First-principles data

PBEsol+DMFT predicts that P1 Se1 V1 (Immm, orthorhombic) (under biaxial strain of +2.25% in the (001) plane) has a maximum long-time d-shell magnetic moment in the paramagnetic phase of 0.500 μ_B, a largest instantaneous d-shell moment m_inst of 1.882 μ_B and a quasiparticle mass renormalisation of 1.454.

PBEsol predicts that Bi2 Ge1 Hg1 (I-42d, tetragonal) (-1.6% [110] uniaxial strain) has a DOS within ~0.2 eV of EF of 0.188 states/eV per atom, a strain-induced change in total energy of 1.212 meV per atom and a uniaxial tensile stress (negative in compression) of -0.622 GPa.

PBEsol predicts that Al2 Ga3 Hf3 (Pmmm, orthorhombic) has a compression modulus of 113 GPa.

MACE-MPA-0 (machine-learned potential) predicts that AgMnTiTe4 (Imma) has a compression modulus of 48 GPa.

r2SCAN predicts that As4 B5 N1 (R3m, rhombohedral) has a ρ_calc of 4.985 g/cm³, a mean nearest-neighbour distance of 1.923 angstrom, a lattice parameter along the a axis of 3.272 angstrom, a unit-cell edge length c of 39.65 angstrom and a ⟨dNN⟩ (N site, 4-fold coordination) of 1.857 angstrom.

r2SCAN predicts that Fe1 O6 Ru1 Sr1 (P-31m, trigonal) has a heat of formation of -1.66 eV atom⁻¹.

PET-MAD-S 1.6 (machine-learned potential) gives Cl6 Pt1 Ra1 (R-3m, rhombohedral) a c44 of 18.78 GPa, a VRH Poisson's ratio of 0.258, an aggregate compressional wave velocity VP of 2.889 km s⁻¹, a transverse acoustic velocity vT in polycrystalline form of 1.649 km s⁻¹ and a θD from elastic constants of 181.1 K.

r2SCAN gives Nb8CuNi3Ga12 (R-3m) (on the lattice of Nb8CuNi3Al12) a DOS within ~0.4 eV of EF of 0.441 states/eV per atom.

r2SCAN gives Sn3 Te4 Zn1 (R-3m, rhombohedral) a lattice parameter along the a axis of 4.393 angstrom, a unit-cell edge length c of 42.98 angstrom, a ρ_calc of 6.463 g/cm³ and a mean nearest-neighbour distance of 3.079 angstrom.

PET-OMat-S (machine-learned potential) predicts that K2PuCl6 (P-3m1) has a heat of formation of -2.06 eV atom⁻¹.

HSE06+D3(BJ) gives Pt4S5Te3 (Pm) (+1.5% shear strain between [100] and [010]) a DOS within ~0.4 eV of EF of 0.140 states/eV per atom.

r2SCAN gives Fe1 Mo1 V6 (P4/mmm, tetragonal) (under biaxial strain of +1.6% in the (001) plane) an atomic volume of 13.3 Å³ per atom.